Computed values

* hydroxylated α-cristobalite SiO$_{2}$(101) with 4.9 single silanols per nm², reaction O-Hf(NEtMe)3* + HCOOH → O-Hf(NEtMe)2(O2CH)* + HNEtMe (co-reactant's ligand exchange; following O-H* + Hf(NEtMe)4 → O-Hf(NEtMe)3* + HNEtMe; the grafted Hf is bonded to one O and one OH of the surface), 1.63 nm² simulation cell: HSE06-D3(BJ)//r²SCAN+rVV10 (remark: not checked against measurements; other bonds change too) energy of reaction between isolated reactants and isolated products -1.75 eV, energy of reaction from isolated reactants to adsorbed products, before any product desorbs -1.59 eV
* reaction of the OH⁻ anion with Sn(OH)$_{3}$–OSn(OH)$_{3}$ (model compound for SnO$_{2}$) that cleaves the Sn–O linkage in water, hydrolytic pathway, 1 M etchant, 4 added explicit waters: LC-ωPBE-D3(BJ)/SMD//B3LYP-D4 (remark: this method missed its lab check; the change with temperature is unreliable; the metal has fewer neighbors than in many solids, so may react far more easily than its film; the metal may hold too few waters; ωB97M-V's barriers on metals are below measured ones; forms with a further bridge, which can be much lower, were left out) log10 of the reaction rate per bond in 1/s from the Eyring equation at 80 °C with 1 M etchant 6.2
* AlMe3 adsorbed on chlorinated α-Al2O3(0001), with 5.1 terminal Cl and 5.1 bridging OH per nm², coverage 0.73 per nm², reacted: split into AlC2H6Cl (with Cl from the surface, on Cl) and CH3 (on Al), 1 Al-C bond opened: rev-vdW-DF2//r²SCAN+rVV10 (remark: not checked against measurements; counts from the monomer, though the vapour can be largely dimers; other products may be lower) energy change on reactive adsorption of the gas-phase molecule (negative if exothermic) -0.84 eV
* the aqueous cleavage of the Si-O bond of Si(OH)2F-OSiH3 (a cluster model of SiO2) by HO2⁻ (keeping its O-O bond), 3 further explicit waters, etchant at 1 mol/L, associative path: PBE0-D3(BJ)/SMD//B3LYP-D4 (remark: this method missed its lab check; the change with temperature is unreliable) log10 of the reaction rate per bond in 1/s from the Eyring equation at 80 °C with 1 M etchant 2.6
* gas-phase dissociation Ru(CO)4(SMe2)⁺ → Ru(CO)4 + Me2S⁺: ωB97M-V//ωB97X-D3(BJ) (remark: not checked against measurements) dissociation energy at 0 K 3.00 eV
* a-InGaZnO$_{4}$ at a low density of 4.75 g/cm³, O atom (bonded to 4 Zn; 3.52 Å from the defect) at an O vacancy holding two H (charge 0; as two H on metals; the missing O was bonded to 1 In and 3 Zn; nearest metals Zn at 1.9 Å, In at 2.0 Å, Zn at 2.1 Å, Zn at 2.9 Å and Zn at 3.1 Å): DFT-r2SCAN (remark: not checked against measurements; a learned potential made the glass; with the core hole its sign may differ) O 1s BE shift (initial state only) vs. mean O BE of the defect-free film 0.11 eV, initial-state ΔBE(O 1s) vs. the same atom without the defect 0.09 eV
* amorphous 2:1:1 indium-gallium-zinc oxide, O atom (bonded to 2 In and 2 Zn; 2.56 Å from the defect) at an O vacancy holding two H (charge +2; as one H on metal and a hydroxyl; the missing O was bonded to 1 In, 1 Ga and 2 Zn; nearest metals In at 1.8 Å, Zn at 2.0 Å, Zn at 2.2 Å, Ga at 2.4 Å and Zn at 3.6 Å): HSE06 on r²SCAN geometries (remark: such values missed their lab check; a learned potential made the glass) C_Q (e²qQ/h) of ¹⁷O 3.33 MHz
* nickel disilicide (NiSi$_{2}$), (3 3 5) surface plane, fluorite structure, unreconstructed, terrace ending in a whole Si-Ni-Si layer, vicinal to (111), lowest-energy edge termination in PBEsol at midway chemical potentials, whose least coordinated atom is Si with 5 neighbours, stoichiometric: DFT-PBEsol (remark: not checked against measurements) specific surface energy 1.44 J/m²
* adsorbed SiH$_{3}$ on the distorted bare c-TaN(100) surface, coverage 0.65 per nm², reacted: split into SiH (on N and Ta) and 2 × H (on Ta), 2 Si-H bonds opened: RPBE (remark: the same calculation in r2SCAN+rVV10 missed its lab check; the thin slab distorts; the surface is metastable, as it has a lower form; other products may be lower) energy change on reactive adsorption of the gas-phase molecule (negative if exothermic) -2.67 eV
* clean Mo(110), MoCl5 adsorbed on a full inhibitor layer of aniline (bound by aniline → C6H6N* + ½ H2; 2.6 per nm²), less one molecule per cell,, 1.54 nm² periodic slab model: r²SCAN+rVV10 (remark: not checked against measurements) E$_{ads}$ of the molecule (negative = bound) -6.45 eV
* slab of hexagonal wurtzite Al$_{0.67}$Sc$_{0.33}$N(0001) in contact on both sides with the B-terminated surface of short-circuited TiB$_{2}$(0001) electrodes, 8 cation planes thick, ordered alloy with zigzag chains of the rarer cation, AlB2-type TiB2 strained to fit the film, abrupt single-domain model, planes counted from the interface that the polarization points away from: r²SCAN+rVV10 (remark: not checked against measurements; the electrode is strained by up to 6.8%; an electrode reconstructed) g(E$_{F}$) for cation layer 7 0.0072 per eV per cation, g(E$_{F}$) for cation layer 8 0.024 per eV per cation
* β-silicon nitride in P6$_{3}$/m, no. 176, O$_\text{N}$-P$_\text{Si}$ associate, charge q = -2, host site N (CN 3, d(N–Si) = 1.73 Å): DFT-r2SCAN Bader effective charge of an individual N atom at a distance of 1.7 Å from the defect center -2.17 e, Bader effective charge of an individual N atom at a distance of 1.8 Å from the defect center -2.20 e, Bader effective charge of an individual N atom at a distance of 2.2 Å from the defect center -2.20 e, Si QTAIM charge (single atom, 2.8 Å from the defect centre, lower-valued of 2 site types there) 3.02 e, net Bader charge of one silicon atom located 2.8 Å from the center of the defect, for the higher-valued of 2 kinds of site there 3.12 e, Si Bader charge averaged over 3 atoms located 3.0 Å from the center of the defect 3.09 e
* interstitial Mo in amorphous TiSi, largest-void insertion with ionic relaxation, mean of the per-site values: DFT-r2SCAN (remark: a learned potential made the glass) Q$_{B}$(Mo) at the TS of the lowest-E$_{a}$ hop -0.29 e, Mo Bader volume in the transition state for the lowest-barrier migration hop 17.9 Å3, local moment on the Mo atom at the top of the lowest migration barrier 0.0 μB, first-neighbor distance of Mo at the saddle of the hop with the lowest activation energy 2.40 angstrom
* aqueous cleavage of the Si-O bond of SiF2-O in the ring SiF2O(SiH2O)3 (a cluster model of SiO2) by HF, 3 extra explicit H2O, [etchant] = 1 M, associative pathway: r²SCAN-D4/SMD//B3LYP-D4 (remark: this method missed its lab check) ΔG(separated reactants → adduct Int4) at 25 °C 26.8 kJ/mol, Gibbs free energy change at 25 °C on going from the separated reactants to transition state 4 (breaking of the Si-O bond) 36.6 kJ/mol, ΔG(separated reactants → product complex) at 25 °C 22.7 kJ/mol
* dangling bond on an N atom bonded to two Si, near the Si$_{3}$N$_{4}$–Si(001) interface, 1.6 Å into the amorphous Si3N4 from interface 2, total charge 0, reaction: N-H → bare N + H in a nearby bond: r²SCAN + transition-state theory with a kT/h prefactor (remark: one path at one site in one model; not checked against measurements) log10(k$_{f}$/s⁻¹) with zero-point energy correction at 125 °C -22.8, log10(k$_{f}$/s⁻¹) with zero-point energy correction at 400 °C -8.0, log10 of the backward rate constant in s⁻¹, including ZPE correction, at 125 °C 2.0, log10 of the backward rate constant in s⁻¹, including ZPE correction, at 400 °C 6.7
* reaction Ti(cyclo[CCHCHCHCH])(N(CH3)2)3* → Ti(N(CH3)2)3* + cyclo[CCHCHCHCH]* on Al-terminated γ-TiAl(110): RPBE//rev-vdW-DF2 (remark: this method puts whole depositions too far uphill) reaction energy with each species adsorbed separately -0.27 eV
* clean Cu(111), reaction Hf(NMe2)4 → Hf(NMe2)3* + NMe2* (Hf(NMe2)4 = tetrakis(dimethylamido)hafnium) at a full inhibitor layer of butylphosphonic acid (bound by BuPO3H2 → PC4H10O3* + ½ H2; 5.4 per nm²), less one molecule per cell,, 1.48 nm² periodic slab model: rev-vdW-DF2//r²SCAN+rVV10 (remark: not checked against measurements; a surface atom is drawn up, over an unknown barrier; from a constrained structure, not a true saddle; the inhibitors move aside, over an unknown barrier; the reference layer relaxed to a lower form) transition-state energy relative to the separated reactants 3.02 eV, ΔE‡ (from the adsorbed state) 3.49 eV
* orthorhombic Hf0.5Zr0.5O2(100) on amorphous SiO2, Zr atom (bonded to 6 O at 2.00 to 2.23 Å; 1.2 Å into the orthorhombic Hf0.5Zr0.5O2 from the interface) in a stack: HSE06 ΔSCF (remark: atoms' shifts narrowly missed their lab check; one small model of the interface; the alloy is an ordered stand-in) Zr 3d photoelectron peak shift in binding energy, zeroed at the mean line within the orthorhombic Hf$_{0.5}$Zr$_{0.5}$O$_{2}$ film -0.25 eV
* the reaction CCHO* → HCO* + C* on Ru(0001): rev-vdW-DF2 d(C–C) at the saddle point for the bond being cleaved 1.95 angstrom, abs(ν$_{imag}$) at the TS, rigid slab 311 1/cm, q$_{ads}$(TS), net Bader charge -0.91 e, zero-point energy contribution to the forward activation barrier -0.04 eV
* gaseous Ru(C6H6)(cod), name: (benzene)(1,5-cyclooctadiene)ruthenium: ωB97M-V//ωB97X-D3(BJ) (remark: the ion is at best metastable) C 2p character of the added electron's orbital in the geometry-optimised anion 82 %, Ru 4d character of the added electron's orbital in the geometry-optimised anion 7 %, excess-electron MO fraction outside the free atoms' occupied AO shells (optimized anion) 6 %, root-mean-square orbital radius r$_{rms}$ of the excess electron (relaxed anion) 2.3 angstrom
* free-standing HfO$_{2}$ slab (parent phase: tetragonal P42/nmc, orientation: (001), cation layers: 6), indices for (a, b, c) = (3.6, 3.6, 5.2) Å, 1 HF(ads) per 25 Å² on each side: r²SCAN on r²SCAN+rVV10 geometries (remark: not checked against measurements; the film left that phase as it relaxed, and what it became depends on the search) surface excess energy per unit area relative to the parent crystal and gaseous HF at 0 K, averaged over both sides -0.271 J/m², relative energy ΔE taking the bulk m-phase (P21/c) and isolated HF at 0 K as zero 75.8 meV per cation, energy of adsorption on the initially bare film, per HF (negative when energetically favoured) -2.788 eV
* bare MgO(100) surface, C atom (bonded to 3 H and O) of intact adsorbed MeOH, adsorption density 0.71 nm⁻²: r²SCAN ΔSCF on r²SCAN+rVV10 geometries binding energy E$_{b}$ of the carbon 1s level with respect to the vacuum level of the surface without adsorbates (calibrated to one measured line) 291.37 eV
* amorphous TiO$_{2}$ surface with an OH density of 4.1 nm⁻², reaction Hf(OiPr)4 → Hf(OiPr)3* + OiPr* (Hf(OiPr)4 = tetraisopropoxohafnium), A = 1.46 nm², P = 10 Pa: transition-state theory on ωB97M-V//r²SCAN+rVV10 (remark: r2SCAN+rVV10 missed its lab check on sticking probabilities; a lower path may exist; one patch of a glass that a learned potential made) decadic logarithm of the rate coefficient in s⁻¹ for reaction out of the adsorbed state at 250 °C 5.9
* second transition state in the aqueous cleavage of the Si-H bond of Si(GeH3)F2-H (a cluster model of SiGe) by OH⁻, 3 further explicit waters, etchant at 1 mol/L, associative path; at this point: Si-H breaks: ωB97M-V/SMD//B3LYP-D4 WBI of the Si–H bond to the leaving group 0.11, IAO charge on the central Si atom 1.61 e, charge of the departing H atom in the intrinsic atomic orbital basis -0.54 e
* amorphous In-Ga-Zn oxide (In:Ga:Zn = 2:3:1), Zn atom (bonded to 4 O; 2.14 Å from the defect) at an O vacancy (charge 0; the missing O was bonded to 2 In, 1 Ga and 1 Zn; nearest metals Ga at 1.6 Å, In at 1.7 Å, Zn at 2.1 Å, In at 2.5 Å and In at 3.5 Å): DFT-r2SCAN (remark: not checked against measurements; a learned potential made the glass; with the core hole its sign may differ) Zn 1s BE shift (initial state only) vs. mean Zn BE of the defect-free film 0.48 eV, initial-state ΔBE(Zn 1s) vs. the same atom without the defect 0.20 eV
* aqueous conversion of [TiO(C2H3O2)2(H2O)2] (pentagonal bipyramidal, singlet, ligand bound by 4 carboxyl O) to [Ti(C2H3O2)(C2H4O2)(OH)3] (octahedral, singlet, ligand bound by 3 carboxyl O, protonated at carboxyl O), balanced by liquid water; ligand, in any protonation state: acetate: ωB97M-V/SMD//B3LYP-D4 with 12 explicit outer waters and a learned potential's vibrations (remark: not checked against measurements; unsure by about 10 kJ/mol) change in standard Gibbs free energy at 25 °C 24.0 kJ/mol
* the gas-phase dissociative ionization e⁻ + BH2(NH3) → BH(NH3)⁺ + H + 2 e⁻: CCSD(T)//ωB97X-D3(BJ) (remark: not checked against measurements) 0 K thermochemical threshold energy 10.34 eV
* rutile GeO2 in P42/mnm, F on O's site next to a vacancy of O, in its lowest form at each charge: DFT-r2SCAN (remark: the pair may not be bound; not checked against measurements) trace of the relaxation volume tensor for q = +3, E$_{F}$ at the VBM 6.1 Å3, defect relaxation volume in charge state +3 at E$_{F}$ = E$_{CBM}$ 30.8 Å3, rate of change of the formation energy with equibiaxial tensile strain in (001), charge +3, Fermi level at the top of the valence band -111 meV/%, dE_f/dε for uniaxial stress ∥ [100] (ε > 0 in tension, q = +3, E$_{F}$ = E$_{VBM}$, min. over orientations) -33 meV/%, max ∂E$_{form}$/∂ε for [100] uniaxial stress, tension positive, maximum taken over orientations, charge state q = +3, ε$_{F}$ = VBM -26 meV/%
* gaseous Se(SiMe3)Cl, name: chloro(trimethylsilyl)selenium: ωB97M-V//ωB97X-D3(BJ) (remark: not checked against measurements) vertical ionization energy 8.64 eV, first adiabatic ionization energy 8.33 eV, EA_v 0.25 eV, AEA 1.76 eV, VDE of the anion 3.26 eV
* dissociation of adsorbed SiH$_{3}$N(CH$_{3}$)$_{2}$ into adsorbed SiH$_{2}$N(CH$_{3}$)$_{2}$ and H on W(110): RPBE//rev-vdW-DF2 (remark: not checked against measurements) reaction energy with each species adsorbed separately -0.28 eV
* adlayer of tmeda on Co/Si-terminated CoSi2(110), 1.21 nm² cell, tmeda: tetramethylethylenediamine: RPBE//rev-vdW-DF2 (remark: not checked against measurements) adsorption energy per adsorbate averaged over the adlayer, 0.8 per square nanometre, negative if bound 0.12 eV, adsorption energy per adsorbate averaged over the adlayer, 1.6 per square nanometre, negative if bound 0.50 eV, adsorption energy per adsorbate averaged over the adlayer, 2.5 per square nanometre, negative if bound 0.43 eV
* W5 cluster adsorbed on clean TiN(100), without surface reaction: DFT-PBEsol (remark: the same calculation in r2SCAN+rVV10 missed its lab check) energy of the heaped or upright form less the flat-lying form -0.68 eV